Calculated properties

Calculations on La-substituted wurtzite Al0.83Sc0.17N (2.08% cation-site substitution) (fully relaxed, single Al39Sc8LaN48 SQS, single domain) with PBEsol (remark: not checked against measurements) yield an elastic stiffness C11 of 314 GPa, an elastic stiffness C12 of 139 GPa, an elastic stiffness C13 of 122 GPa, an elastic stiffness C33 of 255 GPa and an elastic stiffness C44 of 93 GPa. Calculations on polar orthorhombic (Pca21) ZrO2 with Y on 6.25% of the cation sites and Ta on 6.25% of the cation sites (stress-free, one quasi-random Zr28Y2Ta2O64 cell, single domain, axis 1 the long one and 3 along the polarization as counted from fluorite) with LDA (remark: not checked against measurements) yield an elastic stiffness C11 of 394 GPa, an elastic stiffness C22 of 389 GPa, an elastic stiffness C33 of 366 GPa, an elastic stiffness C23 of 133 GPa, an elastic stiffness C13 of 128 GPa and an elastic stiffness C12 of 164 GPa. With HSE06, we obtain for zinc- and tin-codoped wurtzite AlN, with 25% and 25% of cation sites occupied, respectively (fully relaxed, single Al24Zn12Sn12N48 SQS, single domain) (remark: not checked against measurements) an elastic stiffness C11 of 309 GPa, an elastic stiffness C12 of 122 GPa, an elastic stiffness C13 of 98 GPa, an elastic stiffness C33 of 317 GPa and an elastic stiffness C44 of 85 GPa. With r²SCAN+rVV10, we obtain for ZnO (wurtzite), Sc content 4.17% of cation sites, compensating cation vacancies 2.08% of cation sites (fully relaxed, single Zn45Sc2O48 SQS, single domain) (remark: not checked against measurements) an elastic stiffness C11 of 196 GPa, an elastic stiffness C12 of 125 GPa, an elastic stiffness C13 of 105 GPa, an elastic stiffness C33 of 170 GPa and an elastic stiffness C44 of 36 GPa. Calculations on ZrO2 (polar orthorhombic, No. 29) doped with La and Nb on 12.5% and 12.5% of the cation sites respectively (mechanically free, single Zr24La4Nb4O64 SQS, monodomain, long axis as 1, polarization as 3, sign of P taken from the fluorite reference) with PBEsol (remark: not checked against measurements; the polar phase is strongly distorted) yield an elastic stiffness C11 of 184 GPa, an elastic stiffness C22 of 319 GPa, an elastic stiffness C33 of 300 GPa, an elastic stiffness C23 of 112 GPa, an elastic stiffness C13 of 54 GPa and an elastic stiffness C12 of 75 GPa. Calculations on Pca2₁ ZrO2 with 6.25% Sc on cation sites, compensated by vacancies on 1.56% of O sites (biaxially strained (+1%) (001) film, one Zr30Sc2O63 special quasi-random supercell, monodomain state, direction 1 the long axis and direction 3 the polar axis, with P measured from fluorite) with LDA (remark: not checked against measurements) yield an elastic stiffness C11 of 352 GPa, an elastic stiffness C22 of 376 GPa, an elastic stiffness C33 of 360 GPa, an elastic stiffness C23 of 125 GPa, an elastic stiffness C13 of 115 GPa and an elastic stiffness C12 of 136 GPa. Calculations on polar Pca21 HfO2 containing 6.25 Y atoms per 100 cation sites and 1.56 compensating vacancies per 100 O sites (dopants successively filling adjacent cation sheets normal to [001]) (zero external stress, Hf30Y2O63 periodic cell, one domain, index 1 for the long axis and 3 for the polar axis, pointing along P relative to fluorite) with PBEsol (remark: not checked against measurements) yield an elastic stiffness C11 of 377 GPa, an elastic stiffness C22 of 383 GPa, an elastic stiffness C33 of 374 GPa, an elastic stiffness C23 of 128 GPa, an elastic stiffness C13 of 117 GPa and an elastic stiffness C12 of 151 GPa. With LDA, we obtain for polar orthorhombic (Pca21) ZrO2 with N on 3.12% of the anion sites and H on 3.12% of the anion sites (stress-free, Zr32O60N2H2 cell, single domain, axis 1 the long one and 3 along the polarization as counted from fluorite) (remark: not checked against measurements) an elastic stiffness C11 of 400 GPa, an elastic stiffness C22 of 390 GPa, an elastic stiffness C33 of 386 GPa, an elastic stiffness C23 of 138 GPa, an elastic stiffness C13 of 131 GPa and an elastic stiffness C12 of 164 GPa. Calculations on polar orthorhombic (Pca21) ZrO2 with Ce on 6.25% of the cation sites ((111) film at +3% biaxial strain, one quasi-random Zr30Ce2O64 cell, single domain, axis 1 the long one and 3 along the polarization as counted from fluorite) with PBEsol (remark: not checked against measurements) yield an elastic stiffness C11 of 226 GPa, an elastic stiffness C22 of 332 GPa, an elastic stiffness C33 of 339 GPa, an elastic stiffness C23 of 98 GPa, an elastic stiffness C13 of 57 GPa and an elastic stiffness C12 of 71 GPa. With r2SCAN, we obtain for polar orthorhombic (Pca2_1) Hf0.5Zr0.5O2, Sc on 6.25% of cation sites, compensating O vacancies on 1.56% of O sites, uncompensated O vacancies on 3.12% of O sites (mechanically free, single Hf15Zr15Sc2O61 SQS, monodomain, long axis as 1, polarization as 3, sign of P taken from the fluorite reference) (remark: not checked against measurements) an elastic stiffness C11 of 346 GPa, an elastic stiffness C22 of 376 GPa, an elastic stiffness C33 of 371 GPa, an elastic stiffness C23 of 125 GPa, an elastic stiffness C13 of 106 GPa and an elastic stiffness C12 of 137 GPa. With r2SCAN, we obtain for HfO2 in the polar orthorhombic Pca2_1 phase ((001) film with εxx = εyy = -3% in the film plane, monodomain, index 1 for the long axis, index 3 for the polarization direction relative to fluorite) (remark: not checked against measurements) an elastic stiffness C11 of 504 GPa, an elastic stiffness C22 of 430 GPa, an elastic stiffness C33 of 458 GPa, an elastic stiffness C23 of 169 GPa, an elastic stiffness C13 of 155 GPa and an elastic stiffness C12 of 226 GPa. Calculations on wurtzite Al0.75Sc0.25N with Ca on 8.33% of the cation sites and Zr on 8.33% of the cation sites (stress-free, one quasi-random Al28Sc12Zr4Ca4N48 cell, single domain) with r²SCAN+rVV10 (remark: not checked against measurements) yield an elastic stiffness C11 of 272 GPa, an elastic stiffness C12 of 147 GPa, an elastic stiffness C13 of 130 GPa, an elastic stiffness C33 of 190 GPa and an elastic stiffness C44 of 93 GPa. Calculations on Yb-substituted wurtzite AlN (33.3% cation-site substitution) (fully relaxed, single Al32Yb16N48 SQS, single domain) with r2SCAN (remark: not checked against measurements) yield an elastic stiffness C11 of 276 GPa, an elastic stiffness C12 of 135 GPa, an elastic stiffness C13 of 125 GPa, an elastic stiffness C33 of 228 GPa and an elastic stiffness C44 of 86 GPa. With r2SCAN, we obtain for wurtzite Al0.67Sc0.33N with Y on 16.7% of the cation sites ((0001) film at +2% biaxial strain, one quasi-random Al24Sc16Y8N48 cell, single domain) (remark: not checked against measurements) an elastic stiffness C11 of 243 GPa, an elastic stiffness C12 of 136 GPa, an elastic stiffness C13 of 121 GPa, an elastic stiffness C33 of 148 GPa and an elastic stiffness C44 of 108 GPa. With r²SCAN+rVV10, we obtain for calcium- and hafnium-codoped wurtzite GaN, with 8.33% and 8.33% of cation sites occupied, respectively ((0001) film, biaxial strain ε = +2%, one Ga40Ca4Hf4N48 quasirandom cell, no domain walls) (remark: not checked against measurements) an elastic stiffness C11 of 274 GPa, an elastic stiffness C12 of 112 GPa, an elastic stiffness C13 of 101 GPa, an elastic stiffness C33 of 265 GPa and an elastic stiffness C44 of 86 GPa. With LDA, we obtain for Cd-substituted wurtzite ZnO (25% cation-site substitution) ((0001) film, biaxial strain ε = +1%, one Zn36Cd12O48 quasirandom cell, no domain walls) (remark: not checked against measurements; the gap is narrow, which makes responses unsure) an elastic stiffness C11 of 195 GPa, an elastic stiffness C12 of 127 GPa, an elastic stiffness C13 of 114 GPa, an elastic stiffness C33 of 181 GPa and an elastic stiffness C44 of 33 GPa. With LDA, we obtain for wurtzite AlN doped with 33.3% Sc on the cation sites, with the dopants aligned in continuous columns along the c axis (no applied stress or strain, Al32Sc16N48 cell, mono-domain) an elastic stiffness C11 of 312 GPa, an elastic stiffness C12 of 158 GPa, an elastic stiffness C13 of 139 GPa, an elastic stiffness C33 of 206 GPa and an elastic stiffness C44 of 101 GPa. Calculations on Pca2₁ HfO2 with 6.25% Gd on cation sites, compensated by vacancies on 1.56% of O sites (biaxially strained (-2%) (111) film, one Hf30Gd2O63 special quasi-random supercell, monodomain state, direction 1 the long axis and direction 3 the polar axis, with P measured from fluorite) with PBEsol (remark: not checked against measurements) yield an elastic stiffness C11 of 406 GPa, an elastic stiffness C22 of 390 GPa, an elastic stiffness C33 of 382 GPa, an elastic stiffness C23 of 137 GPa, an elastic stiffness C13 of 140 GPa and an elastic stiffness C12 of 173 GPa. With PBEsol, we obtain for Pca2₁ HfO2 with 12.5% Eu on cation sites, compensated by vacancies on 3.12% of O sites (mechanically free, single Hf28Eu4O62 SQS, monodomain, long axis as 1, polarization as 3, sign of P taken from the fluorite reference) (remark: not checked against measurements) an elastic stiffness C11 of 318 GPa, an elastic stiffness C22 of 362 GPa, an elastic stiffness C33 of 365 GPa, an elastic stiffness C23 of 129 GPa, an elastic stiffness C13 of 111 GPa and an elastic stiffness C12 of 141 GPa. Calculations on Pca2₁ HfO2 with 3.12% Cd on cation sites, compensated by vacancies on 1.56% of O sites (mechanically free, single Hf31CdO63 SQS, monodomain, long axis as 1, polarization as 3, sign of P taken from the fluorite reference) with r²SCAN+rVV10 (remark: not checked against measurements) yield an elastic stiffness C11 of 396 GPa, an elastic stiffness C22 of 398 GPa, an elastic stiffness C33 of 396 GPa, an elastic stiffness C23 of 132 GPa, an elastic stiffness C13 of 122 GPa and an elastic stiffness C12 of 154 GPa. Calculations on Al0.75Sc0.25N (wurtzite), Ge content 6.25% of cation sites, compensating cation vacancies 2.08% of cation sites (fully relaxed, single Al32Sc12Ge3N48 SQS, single domain) with LDA (remark: not checked against measurements) yield an elastic stiffness C11 of 314 GPa, an elastic stiffness C12 of 148 GPa, an elastic stiffness C13 of 122 GPa, an elastic stiffness C33 of 225 GPa and an elastic stiffness C44 of 95 GPa. Calculations on B-substituted wurtzite Al0.67Sc0.33N (4.17% cation-site substitution) (fully relaxed, single Al30Sc16B2N48 SQS, single domain) with LDA (remark: not checked against measurements) yield an elastic stiffness C11 of 298 GPa, an elastic stiffness C12 of 156 GPa, an elastic stiffness C13 of 140 GPa, an elastic stiffness C33 of 188 GPa and an elastic stiffness C44 of 104 GPa. With r²SCAN+rVV10, we obtain for Sc-substituted wurtzite AlN (27.1% cation-site substitution) ((0001) film, biaxial strain ε = +1%, one Al35Sc13N48 quasirandom cell, no domain walls) (remark: not checked against measurements) an elastic stiffness C11 of 317 GPa, an elastic stiffness C12 of 141 GPa, an elastic stiffness C13 of 129 GPa, an elastic stiffness C33 of 216 GPa and an elastic stiffness C44 of 111 GPa. Calculations on Fe-substituted wurtzite GaN (25% cation-site substitution) (fully relaxed, single Ga36Fe12N48 SQS, single domain) with r2SCAN (remark: not checked against measurements; the gap is narrow, which makes responses unsure; an electronic state is unsure) yield an elastic stiffness C11 of 327 GPa, an elastic stiffness C12 of 137 GPa, an elastic stiffness C13 of 111 GPa, an elastic stiffness C33 of 351 GPa and an elastic stiffness C44 of 84 GPa. With PBEsol, we obtain for O-doped wurtzite AlN with O on 6.25% of anion sites and charge-compensating vacancies on 2.08% of cation sites ((0001) film at +1% biaxial strain, Al47N45O3 cell, single domain) (remark: not checked against measurements) an elastic stiffness C11 of 345 GPa, an elastic stiffness C12 of 117 GPa, an elastic stiffness C13 of 104 GPa, an elastic stiffness C33 of 307 GPa and an elastic stiffness C44 of 110 GPa. With r²SCAN+rVV10, we obtain for polar orthorhombic (Pca21) HfO2 with Gd on 12.5% of the cation sites and compensating vacancies on 3.12% of the O sites ((001) film at 0% biaxial strain, one quasi-random Hf28Gd4O62 cell, single domain, axis 1 the long one and 3 along the polarization as counted from fluorite) (remark: not checked against measurements) an elastic stiffness C11 of 342 GPa, an elastic stiffness C22 of 379 GPa, an elastic stiffness C33 of 382 GPa, an elastic stiffness C23 of 133 GPa, an elastic stiffness C13 of 117 GPa and an elastic stiffness C12 of 149 GPa. With r²SCAN+rVV10, we obtain for beryllium- and hafnium-codoped wurtzite AlN, with 16.7% and 16.7% of cation sites occupied, respectively (fully relaxed, single Al32Be8Hf8N48 SQS, single domain) (remark: not checked against measurements) an elastic stiffness C11 of 313 GPa, an elastic stiffness C12 of 140 GPa, an elastic stiffness C13 of 131 GPa, an elastic stiffness C33 of 269 GPa and an elastic stiffness C44 of 110 GPa. With LDA, we obtain for substoichiometric polar Pca2_1 ZrO2 with uncompensated oxygen vacancies occupying 1.56% of the O sublattice ((111) film, ε_biaxial = -2%, Zr32O63 per cell, monodomain, long axis ∥ x_1, P (vs. fluorite) along +x_3) (remark: not checked against measurements) an elastic stiffness C11 of 436 GPa, an elastic stiffness C22 of 395 GPa, an elastic stiffness C33 of 335 GPa, an elastic stiffness C23 of 132 GPa, an elastic stiffness C13 of 144 GPa and an elastic stiffness C12 of 196 GPa. Calculations on Pca2₁ HfO2 with 6.25% La on cation sites, compensated by vacancies on 1.56% of O sites (biaxially strained (+2%) (001) film, one Hf30La2O63 special quasi-random supercell, monodomain state, direction 1 the long axis and direction 3 the polar axis, with P measured from fluorite) with PBEsol (remark: not checked against measurements) yield an elastic stiffness C11 of 220 GPa, an elastic stiffness C22 of 334 GPa, an elastic stiffness C33 of 327 GPa, an elastic stiffness C23 of 103 GPa, an elastic stiffness C13 of 66 GPa and an elastic stiffness C12 of 69 GPa. With r2SCAN, we obtain for Pca2₁ ZrO2 with 18.8% Fe on cation sites, compensated by vacancies on 4.69% of O sites (mechanically free, single Zr26Fe6O61 SQS, monodomain, long axis as 1, polarization as 3, sign of P taken from the fluorite reference) (remark: not checked against measurements) an elastic stiffness C11 of 235 GPa, an elastic stiffness C22 of 319 GPa, an elastic stiffness C33 of 317 GPa, an elastic stiffness C23 of 94 GPa, an elastic stiffness C13 of 57 GPa and an elastic stiffness C12 of 89 GPa. With LDA, we obtain for wurtzite AlN with Zr on 6.25% of the cation sites and compensating vacancies on 2.08% of the cation sites ((0001) film at 0% biaxial strain, one quasi-random Al44Zr3N48 cell, single domain) (remark: not checked against measurements) an elastic stiffness C11 of 358 GPa, an elastic stiffness C12 of 147 GPa, an elastic stiffness C13 of 117 GPa, an elastic stiffness C33 of 305 GPa and an elastic stiffness C44 of 108 GPa. Calculations on zinc- and tin-codoped wurtzite GaN, with 12.5% and 12.5% of cation sites occupied, respectively (fully relaxed, single Ga36Zn6Sn6N48 SQS, single domain) with HSE06 (remark: not checked against measurements) yield an elastic stiffness C11 of 330 GPa, an elastic stiffness C12 of 127 GPa, an elastic stiffness C13 of 95 GPa, an elastic stiffness C33 of 348 GPa and an elastic stiffness C44 of 88 GPa.